Calculated properties

1. O vacancy with added 2 H near the interface of amorphous SiO2 on amorphous InGaZnO4 (model 2), 5.7 Å into the amorphous SiO2 from interface 2: r2SCAN (remark: one site in one model; not checked against measurements) total energy gain from adding 2 free H atoms, charge state +2 throughout 4.56 eV, total energy gain from adding 2 free H atoms, charge state 0 throughout 6.87 eV, energy released on binding 2 free H atoms, for E_F = E_CBM of amorphous InGaZnO4 6.39 eV
2. oxygen vacancy with 2 incorporated hydrogen atoms near the interface of amorphous HfO2 on amorphous InGaZn4O7, 0.2 Å into the amorphous HfO2 from interface 1: HSE06 (remark: one site in one model; the defect moves or rebonds away from this site; a lower structure may be missing; the passivant doesn't stay bonded at the defect; not checked against measurements) total binding energy with respect to 2 isolated H atoms (positive = stable), Fermi level at the a-InGaZn4O7 valence band edge 10.48 eV, passivation energy gain relative to 2 free H atoms (positive = bound), for a midgap Fermi level in a-InGaZn4O7 8.01 eV, energy released on binding 2 free H atoms, for E_F = E_CBM of amorphous InGaZn4O7 5.54 eV
3. an O vacancy with added 2 H near the interface of amorphous Al2O3 on amorphous InGaZnO4, 0.4 Å into the amorphous Al2O3 from interface 2: HSE06 (remark: one site in one model; includes a wider rearrangement of the stack; an unsure charge correction; a lower structure may be missing; the passivant doesn't stay bonded at the defect; not checked against measurements) total binding energy with respect to 2 isolated H atoms (positive = stable), Fermi level at the a-InGaZnO4 valence band edge 10.69 eV, passivation energy gain relative to 2 free H atoms (positive = bound), for a midgap Fermi level in a-InGaZnO4 8.07 eV, energy released on binding 2 free H atoms, for E_F = E_CBM of amorphous InGaZnO4 5.44 eV